First-principles data

Formula	Symmetry	System	Theory	Result
AuGaTe2	P1	neutral Au vacancy (site 1 of 2), 32-atom cell	LDA	calculated highest occupied to lowest unoccupied eigenvalue gap 0.000 eV
magnesium manganese oxide Mg₃MnO₄	Pmmm	F on the O site (site 1 of 3), sublattice concentration 1/16	B3LYP	calculated highest occupied to lowest unoccupied eigenvalue gap 0.000 eV
strontium bismuth oxide SrBi₂O₄	C2/m	P on the O site (site 2 of 4), sublattice concentration 1/16	HSE06	calculated highest occupied to lowest unoccupied eigenvalue gap 1.445 eV; total magnetization of the cell 1 Bohr magnetons; maximum local spin moment 0.351 Bohr magnetons
Sn3Ge3Si2	Pmm2	As substituting for Si (next to 2 Ge and 2 Sn), 1 in 8	MS0	calculated highest occupied to lowest unoccupied eigenvalue gap 0.000 eV